{"formula": "AlB2-type NbB2", "sg": "P6/mmm", "case": "+3.6% biaxial strain in the (10-10) plane", "xc": "r2SCAN", "average DOS within approximately ±0.2 eV of the Fermi level [states/eV per atom]": 0.374, "mean magnitude of the group velocity on the Fermi surface [10⁵ m/s]": 7.792, "E(ε) − E(0) [meV atom⁻¹]": 43.65, "average in-plane normal stress (+ tensile, − compressive) [GPa]": 19.90}
{"formula": "Ru5InAl4", "sg": "P4/mmm", "xc": "BLYP", "average DOS within approximately ±0.2 eV of the Fermi level [states/eV per atom]": 0.861}